Simulation summary

Formula	Case	Theory	Remark	Result
O₂_i molecule in a-In-Ga-Zn-O at an In:Ga:Zn atomic ratio of 1:3:6	at a site beside a void where it rests at charge 0 as a triplet O2 molecule, with O bonded to no metal, and O bonded to no metal	HISS	a learned potential made the glass; not checked against measurements, and a related check on crystals missed; one site in one model	(0/2−) transition level below the conduction band 1.04 eV; (0/1−) acceptor level below the conduction band 1.11 eV; (1−/2−) double acceptor level below the conduction band 0.97 eV
O_i in low-density a-InGaZnO₄ (ρ = 5.24 g/cm³)	at a site where it rests at charge 0 as a peroxide ion, with O bonded to Ga at 1.93 Å, In at 2.28 Å, and O bonded to Zn at 1.96 Å, In at 2.22 Å	HSE06 (relaxed in HSE06)	a learned potential made the glass; not checked against measurements, and a related check on crystals missed; one site in one model; a lower form of another sort isn't counted	(0/1−) acceptor level below the conduction band 0.59 eV; (1−/2−) double acceptor level below the conduction band 1.25 eV; acceptor ionization energy (0/1−) 1.90 eV; (1−/2−) double acceptor level above the valence band 1.24 eV
nitrogen incorporated in place of oxygen in an amorphous In-Zn-O network (In-to-Zn ratio of 5 to 1)	at an O site originally bonded to Zn at 2.07 Å, In at 2.16 Å, In at 2.19 Å, In at 2.33 Å	HISS	a learned potential made the glass; not checked against measurements, and a related check on crystals missed; a single hole may be bound too weakly; one site in one model; includes a lasting rearrangement of the glass	donor ionization energy (1+/0) 0.53 eV; (1+/0) donor level above the valence band 2.28 eV
H_i in a-In-Ga-Zn-O (In:Ga:Zn = 1:4:1)	174-atom sample no. 3	HSE06 (relaxed in HSE06)	a learned potential made the glass; not checked against measurements; the RPA puts such levels lower in energy	charge transition level ε(+1/-1) below the CBM using the lowest-energy site of each charge state (-1 state restricted to the hydride) -0.25 eV; trap depth below EC of the (+1/-1) level, with the energetically preferred site taken for each charge -0.16 eV
nitrogen incorporated in place of oxygen in an amorphous In-Ga-O network (In-to-Ga ratio of 1 to 1)	at an O site originally bonded to Ga at 1.89 Å, Ga at 1.92 Å, In at 2.16 Å, Ga at 2.20 Å	DD-PBE0	a learned potential made the glass; not checked against measurements, and a related check on crystals missed; a single hole may be bound too weakly; one site in one model; includes a lasting rearrangement of the glass	donor ionization energy (1+/0) 1.18 eV; (1+/0) donor level above the valence band 2.57 eV
V_O in amorphous Ga-Zn-O (Ga:Zn = 1:1 at. ratio)	162-atom sample no. 6	HISS	a learned potential made the glass; not checked against measurements	trap depth below EC of the (+2/0) level, with the energetically preferred site taken for each charge 0.68 eV
O_i in a-In-Ga-Zn-O (In:Ga:Zn = 3:2:1)	at a site where it rests at charge 0 as a peroxide ion, with O bonded to In at 2.13 Å, In at 2.27 Å, and O bonded to In at 2.23 Å, In at 2.25 Å, In at 2.34 Å	HSE06 (relaxed in HSE06)	a learned potential made the glass; not checked against measurements, and a related check on crystals missed; the RPA puts such levels lower in energy; one site in one model	(0/2−) transition level below the conduction band 1.03 eV
nitrogen incorporated in place of oxygen in an amorphous In-Zn-O network (In-to-Zn ratio of 1 to 3)	at an O site originally bonded to Zn at 2.02 Å, In at 2.11 Å, In at 2.11 Å, In at 2.45 Å	r2SCAN	a learned potential made the glass; not checked against measurements, and a related check on crystals missed; the RPA puts such levels lower in energy; one site in one model	(1+/1−) transition level below the conduction band 0.32 eV
peroxide state of self-trapped holes (charge +2) in amorphous In-Zn oxide with cation ratio In:Zn = 2:1	on atoms within a few Å of an O site at the top of the valence band, originally bonded to Zn at 1.90 Å, Zn at 2.06 Å, In at 2.19 Å, In at 2.34 Å	DD-PBE0	a learned potential made the glass; not checked against measurements, and a related check on crystals missed; one site in one model	(2+/0) transition level below the conduction band 1.31 eV; (2+/0) transition level above the valence band 1.28 eV
fluorine-on-oxygen substitutional defect in amorphous indium-gallium-zinc oxide (In:Ga:Zn molar ratio of 1:1:2)	at an O site originally bonded to In at 2.04 Å, Zn at 2.07 Å, Zn at 2.10 Å, In at 2.17 Å	HISS	a learned potential made the glass; not checked against measurements; one site in one model	(1+/1−) transition level below the conduction band 0.16 eV
an interstitial O2 molecule in amorphous In-Ga-Zn oxide (In:Ga:Zn = 5:1:6)	mean over sites beside voids	HSE06 (relaxed in HSE06)	a learned potential made the glass; not checked against measurements, and a related check on crystals missed	(0/1−) acceptor level below the conduction band 0.71 eV
O₂_i molecule in a-In-Ga-Zn-O at an In:Ga:Zn atomic ratio of 5:1:3	at a site beside a void where it rests at charge -1 as a superoxide ion, with O bonded to In at 2.46 Å, and O bonded to Zn at 2.09 Å, Zn at 2.16 Å	DD-PBE0	a learned potential made the glass; not checked against measurements, and a related check on crystals missed; one site in one model	(1−/2−) double acceptor level below the conduction band 0.52 eV